PBEsol on HSE06 geometries predicts that the complex formed by a native C interstitial and vanadium substituting for Si in 4H-SiC (4H polytype, charge +2, spin 1/2, on the quasi-cubic site of Si, about Cs symmetry, nucleus: V with 5 C at 1.78 to 2.13 Å and 3 Si at 2.47 to 2.56 Å, part of the defect and with the most spin) (remark: transition-metal guests' couplings missed their lab check; the orbital term is left out, and may be large) has a b(⁵¹V) (A_∥ = a + 2b) of -29.5 MHz.